{"formula": "L12 NbRu3", "sg": "Pm-3m", "case": "-0.8% biaxial strain in the (111) plane", "xc": "HSE", "min. optical phonon freq. at Γ (imag. as negative) [cm⁻¹]": 136.1}
{"formula": "barium lanthanum tin oxide (BaLa₂SnO₆)", "sg": "R3, rhombohedral", "case": "[0001] axis strained uniaxially by -3%", "xc": "GGA-PBEsol", "min. optical phonon freq. at Γ (imag. as negative) [cm⁻¹]": 89.48, "direction-averaged optical dielectric constant": 4.473, "long-wavelength refractive index n_∞ averaged over polarisation directions": 2.115, "refractive index difference n_e − n_o": -0.084}
{"formula": "yttrium tungsten oxide (Y₆WO₁₂)", "sg": "R3̄, rhombohedral", "xc": "GGA-PBEsol", "min. optical phonon freq. at Γ (imag. as negative) [cm⁻¹]": 110.4, "direction-averaged optical dielectric constant": 4.615, "long-wavelength refractive index n_∞ averaged over polarisation directions": 2.148, "refractive index difference n_e − n_o": -0.058}
{"formula": "alpha-SnSe", "sg": "Pnma, orthorhombic", "case": "[100] axis strained uniaxially by +0.8%", "xc": "r2SCAN+rVV10", "min. optical phonon freq. at Γ (imag. as negative) [cm⁻¹]": 32.09}
{"formula": "strontium calcium lead telluride (Sr₂CaPbTe₄)", "sg": "P2/m, monoclinic", "xc": "DFT-LDA", "min. optical phonon freq. at Γ (imag. as negative) [cm⁻¹]": 38.16}
{"formula": "ScCuOSe", "sg": "P4/nmm, tetragonal", "xc": "PET-OMat-S (machine-learned potential)", "min. optical phonon freq. at Γ (imag. as negative) [cm⁻¹]": 43.40}
{"formula": "scandium tungsten oxide (ScWO₄)", "sg": "Cmmm, orthorhombic", "xc": "GGA-PBEsol", "min. optical phonon freq. at Γ (imag. as negative) [cm⁻¹]": 117.7}
{"formula": "Pb₃ZnSTe₃", "sg": "R3m, rhombohedral", "case": "with the lattice vectors of Hg₃ZnSTe₃", "xc": "GGA-PBEsol", "min. optical phonon freq. at Γ (imag. as negative) [cm⁻¹]": -49.29}
{"formula": "cesium lithium arsenide (CsLi₂As)", "sg": "R3̄m, rhombohedral", "xc": "DFT-LDA", "min. optical phonon freq. at Γ (imag. as negative) [cm⁻¹]": 33.55}
{"formula": "Nb-Ru-Cu compound NbRu₂Cu", "sg": "P4/mmm, tetragonal", "xc": "MACE-MPA-0 (machine-learned potential)", "remark": "doubtful: it relaxed to a cell whose proportions differ from the given one's by over 8%", "min. optical phonon freq. at Γ (imag. as negative) [cm⁻¹]": 110.1}
{"formula": "strontium bismuth selenide (Sr₃Bi₂Se₆)", "sg": "R3̄m, rhombohedral", "xc": "rev-vdW-DF2", "min. optical phonon freq. at Γ (imag. as negative) [cm⁻¹]": 25.95}
{"formula": "Hf-Zr compound HfZr₂", "sg": "P6/mmm, hexagonal", "case": "-1.5% equibiaxial strain in (0001)", "xc": "r²SCAN", "min. optical phonon freq. at Γ (imag. as negative) [cm⁻¹]": 99.80}